Calculated properties

Compound  Space group  Case  Functional  Result
TaMo2B2(100)  P4/mbm, No. 127  -  DFT-r2SCAN  work function 4.43 eV
CaMg14VO16  P4/mmm, No. 123  -  r2SCAN+U  largest atomic moment 2.22 μB; magnetisation 0.00 T; lead of parallel spins over the best other order -34 meV per magnetic atom
Ni2TiSi  Fm-3m, No. 225  -  r2SCAN, intrinsic part, bands filled at 300 K  spin Hall conductivity in r2SCAN 135 ħ/e S/cm; spin Hall conductivity in r2SCAN with the spin along its own flow 0 ħ/e S/cm
Ba3Mo2O9  R-3c, No. 167  temperature: 900, bands: hse06, carriers: electrons, doping: 19  AMSET without the carriers' screening of phonons (r2SCAN's bands fitted to HSE06's, without spin-orbit coupling)  Seebeck coefficient with 10¹⁹ electrons per cm³ at 900 K by AMSET -599 μV/K; peak power factor with electrons at 900 K by AMSET 0.6 μW/(cm K²); peak power factor with electrons at 900 K by AMSET along the best axis 0.7 μW/(cm K²); ratio of the best axis's peak power factor with electrons at 900 K by AMSET to the worst axis's at that doping 1.6; peak figure of merit with electrons at 900 K for an assumed lattice 0.05
Sc8C3OS4  R-3m  (01-12) surface  DFT-PBEsol  surface energy 0.98 J/m2
ScPt2In2  P-3m1, No. 164  -  DFT-r2SCAN  density 11.02 g/cm³; energy above competing phases -15 meV/atom; cohesive energy 4.95 eV/atom; states at Fermi level 0.27 per eV per atom
AcIr3Zn2  P6/mmm  (10-10) surface  DFT-r2SCAN  surface energy 1.76 J/m2
HfTe2 (hafnium ditelluride)  P-3m1, No. 164  -  r2SCAN, from the Fermi surface  mean plasma frequency in r2SCAN 1.79 eV